DFT results

AgBiSSe in P63mc, #186; r2SCAN+rVV10 shifted to the HSE06 gap; refractive index at long wavelengths 3.52; electronic permittivity 12.4; refractive index at 589 nm 4.72; birefringence at long wavelengths 0.360; birefringence at 589 nm 0.780; onset of direct absorption at 1 per μm 1.60 eV
AgGdO8W2 in C2/m, #12; r2SCAN shifted to the HSE06 gap; refractive index at long wavelengths 2.14; electronic permittivity 4.59; refractive index at 589 nm 2.20; birefringence at long wavelengths 0.044; birefringence at 589 nm 0.052; Abbe number 29
Cl5CoPbTl in C2/c, #15; r2SCAN+U+rVV10 shifted to the HSE06 gap; refractive index at long wavelengths 1.89; electronic permittivity 3.56; refractive index at 589 nm 1.94; birefringence at long wavelengths 0.054; birefringence at 589 nm 0.061; Abbe number 24
TeSeI2 in Cm; r2SCAN shifted to the HSE06 gap with spin–orbit coupling; refractive index at long wavelengths 3.49; electronic permittivity 12.2; refractive index at 589 nm 4.25; birefringence at long wavelengths 0.560; birefringence at 589 nm 1.850; onset of direct absorption at 1 per μm 0.91 eV